With HSE06 on r²SCAN geometries, we obtain for an In atom (neighbours O at 2.08, 2.13, 2.13, 2.22 and 2.39 Å; nearest metal Zn at 3.13 Å; 2.81 Å from the defect) at an O vacancy holding one H (charge 0; as H on metal; the missing O was bonded to 3 In and 1 Ga; nearest metals In at 1.9 Å, Zn at 2.1 Å, In at 2.3 Å, Ga at 3.0 Å and Ga at 3.5 Å) in amorphous InGaZnO4 of low density (5.53 g/cm³) (remark: a learned potential made the glass; this form is never the stable one in HSE06) a s-projected atomic spin population (PAW sphere) of 0.011 electrons, a p-projected spin density integrated over the atomic PAW sphere of 0.006 electrons and a local d spin magnetization in the PAW sphere of 0.001 electrons. With HSE06 on r²SCAN geometries, we obtain for an O atom (neighbours Ga at 1.78 Å (which has 3 O), Zn at 1.90 Å (4 O), In at 2.10 Å (5 O); 2.86 Å from the defect) at an O vacancy (charge +1; the missing O was bonded to 1 In and 2 Ga; nearest metals Ga at 1.8 Å, Ga at 1.8 Å, In at 2.3 Å, Zn at 3.1 Å and Ga at 3.4 Å) in amorphous In-Ga-Zn oxide (In:Ga:Zn = 1:1:2) (remark: a learned potential made the glass; this form is never the stable one in HSE06) a s-projected atomic spin population (PAW sphere) of 0.003 electrons and a p-projected spin density integrated over the atomic PAW sphere of 0.042 electrons. Calculations on an O atom (neighbours Ga at 1.87 Å (which has 3 O), Ga at 1.90 Å (5 O), Zn at 1.99 Å (5 O), Zn at 2.44 Å (4 O); 2.66 Å from the defect) at an O vacancy (charge +1; the missing O was bonded to 1 Ga and 2 Zn; nearest metals Ga at 1.5 Å, Zn at 2.1 Å, Zn at 2.2 Å, Ga at 2.9 Å and Ga at 3.2 Å) in gallium zinc oxide (amorphous, 1 Ga per 1 Zn) with LAK on r²SCAN geometries (remark: a learned potential made the glass; this form is never the stable one in HSE06) yield a s-projected atomic spin population (PAW sphere) of 0.009 electrons and a p-projected spin density integrated over the atomic PAW sphere of 0.089 electrons. With HSE06 on r²SCAN geometries, we obtain for a Zn atom (neighbours O at 1.96, 1.97, 2.10 and 2.11 Å; H at 1.74 Å; nearest metal Zn at 2.93 Å; 1.74 Å from the defect) at interstitial H (charge 0; as H on metal; nearest metals Zn at 1.7 Å, Zn at 1.8 Å, In at 2.3 Å, In at 2.7 Å and Zn at 3.5 Å) in amorphous In-Zn oxide (In:Zn = 1:2) (remark: a learned potential made the glass; this form is never the stable one in HSE06) a s-projected atomic spin population (PAW sphere) of 0.002 electrons, a p-projected spin density integrated over the atomic PAW sphere of 0.010 electrons and a local d spin magnetization in the PAW sphere of 0.047 electrons. With HSE06 on r²SCAN geometries, we obtain for an O atom (neighbours Ga at 1.82 Å (which has 3 O), Ga at 1.88 Å (4 O), Ga at 2.09 Å (6 O); 3.05 Å from the defect) at interstitial H (charge 0; as a hydroxyl; nearest metals Ga at 2.1 Å, Ga at 2.4 Å, Ga at 2.6 Å, Ga at 2.9 Å and Ga at 3.4 Å) in amorphous Ga2O3 (remark: a learned potential made the glass; this form is never the stable one in HSE06) a s-projected atomic spin population (PAW sphere) of 0.008 electrons and a p-projected spin density integrated over the atomic PAW sphere of 0.075 electrons. With LAK on r²SCAN geometries, we obtain for an O atom (neighbours Ga at 1.97 Å (which has 5 O), In at 2.09 Å (6 O), In at 2.10 Å (5 O); 3.15 Å from the defect) at an O vacancy (charge +1; the missing O was bonded to 3 In; nearest metals In at 1.9 Å, In at 2.1 Å, In at 2.3 Å, In at 3.4 Å and In at 3.4 Å) in amorphous In-Ga oxide (In:Ga = 2:1) (remark: a learned potential made the glass; this form is never the stable one in HSE06) a s-projected atomic spin population (PAW sphere) of 0.006 electrons and a p-projected spin density integrated over the atomic PAW sphere of 0.070 electrons. With LAK on r²SCAN geometries, we obtain for a Ga atom (neighbours O at 1.88, 1.88, 1.96 and 2.00 Å; nearest metal In at 3.00 Å; 2.04 Å from the defect) at an O vacancy (charge +1; the missing O was bonded to 1 In and 2 Ga; nearest metals In at 2.0 Å, Ga at 2.0 Å, Ga at 3.1 Å, Ga at 3.1 Å and Ga at 3.5 Å) in indium gallium oxide (amorphous, 1 In per 5 Ga) (remark: a learned potential made the glass; this form is never the stable one in HSE06) a s-projected atomic spin population (PAW sphere) of 0.051 electrons, a p-projected spin density integrated over the atomic PAW sphere of 0.054 electrons and a local d spin magnetization in the PAW sphere of 0.011 electrons. With DFT (r2SCAN), we obtain for an O atom (neighbours Zn at 1.91 Å (which has 4 O), Zn at 1.97 Å (4 O), Zn at 2.01 Å (4 O), Ga at 2.15 Å (5 O); 2.49 Å from the defect) at interstitial H (charge 0; as H on metal; nearest metals Zn at 1.7 Å, In at 2.0 Å, Zn at 2.8 Å, Zn at 2.9 Å and Zn at 3.0 Å) in amorphous In-Ga-Zn oxide (In:Ga:Zn = 2:1:3) (remark: a learned potential made the glass; the structure isn't a minimum in HSE06; this form is never the stable one in HSE06) a s-projected atomic spin population (PAW sphere) of 0.002 electrons and a p-projected spin density integrated over the atomic PAW sphere of 0.084 electrons. With HSE06 on r²SCAN geometries, we obtain for a Ga atom (neighbours O at 1.84, 1.84, 1.86 and 1.92 Å; nearest metal Ga at 3.03 Å; 3.19 Å from the defect) at an O vacancy (charge +1; the missing O was bonded to 2 Ga and 1 Zn; nearest metals Ga at 1.8 Å, Ga at 2.1 Å, Zn at 2.4 Å, Ga at 2.8 Å and Ga at 3.2 Å) in gallium zinc oxide (amorphous, 5 Ga per 1 Zn) (remark: a learned potential made the glass; this form is never the stable one in HSE06) a s-projected atomic spin population (PAW sphere) of 0.004 electrons, a p-projected spin density integrated over the atomic PAW sphere of -0.001 electrons and a local d spin magnetization in the PAW sphere of 0.000 electrons. With LAK on r²SCAN geometries, we obtain for a Ga atom (neighbours O at 1.81, 1.81 and 1.86 Å; nearest metal In at 2.83 Å; 3.08 Å from the defect) at an O vacancy holding one H (charge 0; as H on metal; the missing O was bonded to 3 Ga; nearest metals Ga at 1.8 Å, Ga at 2.0 Å, Ga at 2.3 Å, In at 2.9 Å and Zn at 3.1 Å) in amorphous InGaZnO_x (In/Ga/Zn molar ratio 1/4/1) (remark: a learned potential made the glass; the structure isn't a minimum in HSE06; this form is never the stable one in HSE06) a s-projected atomic spin population (PAW sphere) of 0.013 electrons, a p-projected spin density integrated over the atomic PAW sphere of 0.040 electrons and a local d spin magnetization in the PAW sphere of 0.016 electrons. With HSE06 on r²SCAN geometries, we obtain for a Zn atom (neighbours O at 2.01, 2.01 and 2.13 Å; nearest metal Ga at 2.68 Å; 3.33 Å from the defect) at an O vacancy holding one H (charge 0; as H on metal; the missing O was bonded to 2 Ga and 2 Zn; nearest metals Ga at 1.8 Å, Zn at 2.6 Å, Zn at 2.8 Å, Zn at 3.3 Å and Ga at 3.4 Å) in gallium zinc oxide (amorphous, 1 Ga per 2 Zn) (remark: a learned potential made the glass; this form is never the stable one in HSE06) a s-projected atomic spin population (PAW sphere) of 0.061 electrons, a p-projected spin density integrated over the atomic PAW sphere of 0.053 electrons and a local d spin magnetization in the PAW sphere of 0.011 electrons. Calculations on an In atom (neighbours O at 2.07, 2.09, 2.11, 2.15 and 2.34 Å; nearest metal Ga at 3.10 Å; 6.45 Å from the defect) at an O vacancy holding one H (charge 0; as H on metal; the missing O was bonded to 1 In and 2 Ga; nearest metals Ga at 1.9 Å, Ga at 1.9 Å, Zn at 3.0 Å, Ga at 3.1 Å and Ga at 3.2 Å) in amorphous InGaZnO_x (In/Ga/Zn molar ratio 1/2/1) with LAK on r²SCAN geometries (remark: a learned potential made the glass; this form is never the stable one in HSE06) yield a s-projected atomic spin population (PAW sphere) of 0.005 electrons, a p-projected spin density integrated over the atomic PAW sphere of 0.006 electrons and a local d spin magnetization in the PAW sphere of 0.007 electrons. Calculations on an H atom (neighbours Zn at 1.66 Å (which has 4 O); nearest O at 2.66 and 2.68 Å) with the most spin in its sphere at interstitial H (charge 0; as H on metal; nearest metals Zn at 1.7 Å, Ga at 3.0 Å, Zn at 3.4 Å, In at 3.4 Å and In at 3.5 Å) in amorphous In-Ga-Zn oxide (In:Ga:Zn = 2:1:2) with DFT (r2SCAN) (remark: a learned potential made the glass; the structure isn't a minimum in HSE06; this form is never the stable one in HSE06) yield a s-projected atomic spin population (PAW sphere) of 0.243 electrons. Calculations on an O atom (neighbours Ga at 1.84 Å (which has 4 O), Zn at 1.96 Å (4 O), Zn at 2.05 Å (4 O); 5.2 Å from the defect) at an O vacancy (charge +1; the missing O was bonded to 3 Ga; nearest metals Ga at 1.5 Å, Ga at 2.2 Å, Ga at 2.6 Å, Zn at 3.3 Å and Ga at 3.3 Å) in gallium zinc oxide (amorphous, 2 Ga per 1 Zn) with DFT (r2SCAN) (remark: a learned potential made the glass; this form is never the stable one in HSE06) yield a s-projected atomic spin population (PAW sphere) of 0.008 electrons and a p-projected spin density integrated over the atomic PAW sphere of 0.057 electrons. Calculations on an O atom (neighbours Zn at 1.92 Å (which has 3 O), Zn at 1.98 Å (4 O), Zn at 2.02 Å (4 O), In at 2.20 Å (6 O); 3.52 Å from the defect) at an O vacancy (charge +1; the missing O was bonded to 4 Zn; nearest metals Zn at 2.0 Å, Zn at 2.1 Å, Zn at 2.2 Å, Zn at 3.2 Å and Zn at 3.3 Å) in amorphous InGaZnO_x (In/Ga/Zn molar ratio 1/1/4) with LAK on r²SCAN geometries (remark: a learned potential made the glass; this form is never the stable one in HSE06) yield a s-projected atomic spin population (PAW sphere) of 0.003 electrons and a p-projected spin density integrated over the atomic PAW sphere of 0.029 electrons. Calculations on a Zn atom (neighbours O at 1.86, 1.98, 2.03 and 2.15 Å; H at 1.75 Å; nearest metal Zn at 3.04 Å; 1.75 Å from the defect) at interstitial H (charge 0; as H on metal; nearest metals Zn at 1.7 Å, In at 2.1 Å, Zn at 3.0 Å, Zn at 3.3 Å and In at 3.4 Å) in indium zinc oxide (amorphous, 2 In per 1 Zn) with DFT (r2SCAN) (remark: a learned potential made the glass; the structure isn't a minimum in HSE06; this form is never the stable one in HSE06) yield a s-projected atomic spin population (PAW sphere) of -0.016 electrons, a p-projected spin density integrated over the atomic PAW sphere of 0.000 electrons and a local d spin magnetization in the PAW sphere of 0.092 electrons. Calculations on a Zn atom (neighbours O at 1.93, 2.05 and 2.08 Å; nearest metal Zn at 2.82 Å; 2.65 Å from the defect) with the most spin in its sphere at an O vacancy holding one H (charge 0; as H on metal; the missing O was bonded to 2 Ga and 1 Zn; nearest metals Ga at 1.8 Å, Ga at 1.9 Å, Zn at 2.6 Å, Ga at 3.5 Å and Zn at 3.6 Å) in amorphous InGaZnO_x (In/Ga/Zn molar ratio 1/3/2) with LAK on r²SCAN geometries (remark: a learned potential made the glass; this form is never the stable one in HSE06) yield a s-projected atomic spin population (PAW sphere) of 0.099 electrons, a p-projected spin density integrated over the atomic PAW sphere of 0.065 electrons and a local d spin magnetization in the PAW sphere of -0.005 electrons. Calculations on an O atom (neighbours Zn at 2.00 Å (which has 5 O), Zn at 2.00 Å (4 O), Zn at 2.07 Å (4 O), In at 2.12 Å (3 O); 4.07 Å from the defect) at an O vacancy holding one H (charge 0; as H on metal; the missing O was bonded to 2 In and 2 Zn; nearest metals Zn at 1.9 Å, Zn at 2.1 Å, In at 2.1 Å, In at 2.3 Å and In at 3.7 Å) in amorphous InGaZnO_x (In/Ga/Zn molar ratio 5/1/6) with LAK on r²SCAN geometries (remark: a learned potential made the glass; this form is never the stable one in HSE06) yield a s-projected atomic spin population (PAW sphere) of 0.003 electrons and a p-projected spin density integrated over the atomic PAW sphere of 0.072 electrons. Calculations on an In atom (neighbours O at 2.10, 2.11, 2.12, 2.14 and 2.15 Å; nearest metal Ga at 2.93 Å; 4.26 Å from the defect) at an O vacancy holding two H (charge +1; as two H on metals; the missing O was bonded to 1 In and 2 Ga; nearest metals Ga at 1.8 Å, In at 2.4 Å, In at 3.1 Å, Ga at 3.3 Å and Ga at 3.4 Å) in indium gallium oxide (amorphous, 1 In per 2 Ga) with LAK on r²SCAN geometries (remark: a learned potential made the glass; this form is never the stable one in HSE06) yield a s-projected atomic spin population (PAW sphere) of 0.001 electrons, a p-projected spin density integrated over the atomic PAW sphere of 0.001 electrons and a local d spin magnetization in the PAW sphere of 0.001 electrons. Calculations on a Zn atom (neighbours O at 1.93, 1.93, 2.03 and 2.10 Å; nearest metal Ga at 2.74 Å; 2.23 Å from the defect) at an O vacancy (charge +1; the missing O was bonded to 2 In, 1 Ga and 1 Zn; nearest metals In at 1.9 Å, Zn at 2.2 Å, In at 2.4 Å, Ga at 2.6 Å and Ga at 3.7 Å) in amorphous InGaZnO_x (In/Ga/Zn molar ratio 2/3/1) with DFT (r2SCAN) (remark: a learned potential made the glass; it may ionize in a larger cell; this form is never the stable one in HSE06) yield a s-projected atomic spin population (PAW sphere) of 0.005 electrons, a p-projected spin density integrated over the atomic PAW sphere of 0.004 electrons and a local d spin magnetization in the PAW sphere of 0.008 electrons. Calculations on an O atom (neighbours Zn at 1.93 Å (which has 4 O), Zn at 1.96 Å (3 O), Zn at 1.98 Å (4 O), In at 2.18 Å (5 O); 2.78 Å from the defect) at interstitial H (charge 0; as H on metal; nearest metals Zn at 1.6 Å, Zn at 1.7 Å, Zn at 2.8 Å, In at 2.9 Å and Zn at 3.4 Å) in indium zinc oxide (amorphous, 1 In per 3 Zn) with DFT (r2SCAN) (remark: a learned potential made the glass; the structure isn't a minimum in HSE06; this form is never the stable one in HSE06) yield a s-projected atomic spin population (PAW sphere) of 0.002 electrons and a p-projected spin density integrated over the atomic PAW sphere of 0.088 electrons. With LAK on r²SCAN geometries, we obtain for a Zn atom (neighbours O at 1.93, 1.94, 2.05 and 2.05 Å; H at 1.87 Å; nearest metal Zn at 2.85 Å; 1.87 Å from the defect) at interstitial H (charge 0; as H on metal; nearest metals Zn at 1.7 Å, Zn at 1.9 Å, Zn at 2.5 Å, Zn at 3.1 Å and Zn at 3.1 Å) in indium zinc oxide (amorphous, 1 In per 1 Zn) (remark: a learned potential made the glass; the structure isn't a minimum in HSE06; this form is never the stable one in HSE06) a s-projected atomic spin population (PAW sphere) of -0.009 electrons, a p-projected spin density integrated over the atomic PAW sphere of -0.002 electrons and a local d spin magnetization in the PAW sphere of 0.055 electrons. With LAK on r²SCAN geometries, we obtain for a Zn atom (neighbours O at 2.00, 2.02 and 2.06 Å; nearest metal Zn at 2.72 Å; 2.1 Å from the defect) at an O vacancy (charge +1; the missing O was bonded to 1 Ga and 3 Zn; nearest metals Zn at 1.8 Å, Zn at 2.1 Å, Zn at 2.3 Å, Ga at 2.7 Å and Zn at 2.9 Å) in amorphous InGaZnO_x (In/Ga/Zn molar ratio 1/3/6) (remark: a learned potential made the glass; this form is never the stable one in HSE06) a s-projected atomic spin population (PAW sphere) of 0.070 electrons, a p-projected spin density integrated over the atomic PAW sphere of 0.060 electrons and a local d spin magnetization in the PAW sphere of 0.001 electrons. With HSE06 on r²SCAN geometries, we obtain for a Zn atom (neighbours O at 1.95, 2.01, 2.04 and 2.05 Å; nearest metal Zn at 2.78 Å; 2.26 Å from the defect) at an O vacancy holding one H (charge 0; as H on metal; the missing O was bonded to 1 In and 2 Zn; nearest metals In at 1.7 Å, Zn at 2.2 Å, Zn at 2.5 Å, Zn at 2.6 Å and Zn at 3.1 Å) in amorphous In-Zn oxide (In:Zn = 1:5) (remark: a learned potential made the glass; this form is never the stable one in HSE06) a s-projected atomic spin population (PAW sphere) of -0.001 electrons, a p-projected spin density integrated over the atomic PAW sphere of -0.001 electrons and a local d spin magnetization in the PAW sphere of 0.001 electrons.